Simulation summary

tetragonal La₂Sc₂CSb₂ (I4/mmm) / DFT (r2SCAN) / La 5d PDOS per atom integrated over occupied states: 2.2 / La 4f PDOS per atom integrated over occupied states: 0.2 / centre of gravity of the occupied La 4f states with respect to the Fermi energy: -1.95 eV / Sc 3d PDOS per atom integrated over occupied states: 1.7 / C 2p PDOS per atom integrated over occupied states: 3.4 / centre of gravity of the occupied C 2p states with respect to the Fermi energy: -2.47 eV
tetragonal Sr₂La₂Mn₄O₁₁ (I4/mmm) / r²SCAN+U / O 2p PDOS per atom integrated over occupied states: 5.1 / centre of gravity of the occupied O 2p states with respect to the Fermi energy: -3.94 eV
monoclinic HgMnIO₆ (C2) / DFT (r2SCAN) / O 2p PDOS per atom integrated over occupied states: 4.9 / centre of gravity of the occupied O 2p states with respect to the Fermi energy: -4.31 eV
monoclinic Ca₃LuTi₄O₁₂ (Pm) / r²SCAN+U / Lu 5d PDOS per atom integrated over occupied states: 1.1 / centre of gravity of the occupied Lu 5d states with respect to the Fermi energy: -6.08 eV / Lu 4f PDOS per atom integrated over occupied states: 14 / centre of gravity of the occupied Lu 4f states with respect to the Fermi energy: -5.37 eV / Ti 3d PDOS per atom integrated over occupied states: 2.0 / centre of gravity of the occupied Ti 3d states with respect to the Fermi energy: -5.99 eV
tetragonal RhPt₄Cu₄ (I4/mmm) / DFT (r2SCAN) / Rh 4d PDOS per atom integrated over occupied states: 8.4 / centre of gravity of the occupied Rh 4d states with respect to the Fermi energy: -2.27 eV / Pt 5d PDOS per atom integrated over occupied states: 9.0 / centre of gravity of the occupied Pt 5d states with respect to the Fermi energy: -3.32 eV / Cu 3d PDOS per atom integrated over occupied states: 9.7 / centre of gravity of the occupied Cu 3d states with respect to the Fermi energy: -2.51 eV
monoclinic BaLaCdTaO₆ (Cm) / DFT (r2SCAN) / Ba 5p PDOS per atom integrated over occupied states: 5.9 / centre of gravity of the occupied Ba 5p states with respect to the top of the valence band: -10.44 eV / La 5d PDOS per atom integrated over occupied states: 1.2 / centre of gravity of the occupied La 5d states with respect to the top of the valence band: -2.55 eV / La 4f PDOS per atom integrated over occupied states: 0.2 / centre of gravity of the occupied La 4f states with respect to the top of the valence band: -1.70 eV
tetragonal Y₂Au₃Al₄Sn (P4̄m2) / DFT (r2SCAN) / Y 4d PDOS per atom integrated over occupied states: 2.1 / centre of gravity of the occupied Y 4d states with respect to the Fermi energy: -2.34 eV / Au 5d PDOS per atom integrated over occupied states: 9.5 / centre of gravity of the occupied Au 5d states with respect to the Fermi energy: -5.81 eV / Al 3p PDOS per atom integrated over occupied states: 2.4 / centre of gravity of the occupied Al 3p states with respect to the Fermi energy: -3.61 eV
tetragonal MgZrCo₂ (P4/mmm) / DFT (r2SCAN) / Zr 4d PDOS per atom integrated over occupied states: 3.4 / centre of gravity of the occupied Zr 4d states with respect to the Fermi energy: -2.33 eV / Co 3d PDOS per atom integrated over occupied states: 7.9 / centre of gravity of the occupied Co 3d states with respect to the Fermi energy: -1.98 eV
hexagonal TbAuGe (P6₃mc) / DFT (r2SCAN) / Ge 4p PDOS per atom integrated over occupied states: 3.2 / centre of gravity of the occupied Ge 4p states with respect to the Fermi energy: -3.60 eV
orthorhombic MnAl₂ (Cmcm) / DFT (r2SCAN) / Mn 3d PDOS per atom integrated over occupied states: 5.9 / centre of gravity of the occupied Mn 3d states with respect to the Fermi energy: -2.53 eV / Al 3p PDOS per atom integrated over occupied states: 2.3 / centre of gravity of the occupied Al 3p states with respect to the Fermi energy: -4.23 eV
V5Cr4Mn (P4/mmm) / DFT (r2SCAN) / V 3d PDOS per atom integrated over occupied states: 3.9 / centre of gravity of the occupied V 3d states with respect to the Fermi energy: -1.61 eV / Cr 3d PDOS per atom integrated over occupied states: 5.2 / centre of gravity of the occupied Cr 3d states with respect to the Fermi energy: -1.60 eV / Mn 3d PDOS per atom integrated over occupied states: 5.9 / centre of gravity of the occupied Mn 3d states with respect to the Fermi energy: -2.14 eV
orthorhombic lithium gallium diselenide / DFT (r2SCAN) / Ga 4s PDOS per atom integrated over occupied states: 1.0 / centre of gravity of the occupied Ga 4s states with respect to the top of the valence band: -6.71 eV / Ga 4p PDOS per atom integrated over occupied states: 1.7 / Se 4p PDOS per atom integrated over occupied states: 4.7 / centre of gravity of the occupied Se 4p states with respect to the top of the valence band: -1.76 eV
AlSbO4 (Pnc2) / DFT (r2SCAN) / Al 3p PDOS per atom integrated over occupied states: 0.7 / centre of gravity of the occupied Al 3p states with respect to the top of the valence band: -3.94 eV / Sb 5s PDOS per atom integrated over occupied states: 0.7 / centre of gravity of the occupied Sb 5s states with respect to the top of the valence band: -8.57 eV / Sb 5p PDOS per atom integrated over occupied states: 1.1 / centre of gravity of the occupied Sb 5p states with respect to the top of the valence band: -5.21 eV
triclinic C₁₄H₂₀N₂NiO₈S₂ (P1̄) / r²SCAN+rVV10 / N 2p PDOS per atom integrated over occupied states: 3.6 / centre of gravity of the occupied N 2p states with respect to the top of the valence band: -5.22 eV / H 1s PDOS per atom integrated over occupied states: 0.5 / centre of gravity of the occupied H 1s states with respect to the top of the valence band: -6.93 eV / Ni 3d PDOS per atom integrated over occupied states: 8.3 / centre of gravity of the occupied Ni 3d states with respect to the top of the valence band: -1.44 eV
tetragonal ordered Hg₀.₂₅Cd₀.₇₅Te (P4̄m2) / r²SCAN+rVV10 / Hg 5d PDOS per atom integrated over occupied states: 10 / centre of gravity of the occupied Hg 5d states with respect to the top of the valence band: -6.72 eV / Cd 4d PDOS per atom integrated over occupied states: 10 / centre of gravity of the occupied Cd 4d states with respect to the top of the valence band: -8.44 eV / Te 5s PDOS per atom integrated over occupied states: 1.9 / centre of gravity of the occupied Te 5s states with respect to the top of the valence band: -10.96 eV
monoclinic Co₄AmO₈ (C2/m) / r²SCAN+U / Co 3d PDOS per atom integrated over occupied states: 7.2 / centre of gravity of the occupied Co 3d states with respect to the Fermi energy: -2.59 eV / Am 6d PDOS per atom integrated over occupied states: 1.1 / centre of gravity of the occupied Am 6d states with respect to the Fermi energy: -4.70 eV / Am 5f PDOS per atom integrated over occupied states: 6.0 / centre of gravity of the occupied Am 5f states with respect to the Fermi energy: -1.72 eV